Simulation summary

Compound; Space group; Method; Remark; Highest zone-center phonon frequency [cm⁻¹]
scandium iridium carbide (ScIr3C); Pm-3m, #221; PBEsol; without LO-TO splitting; 489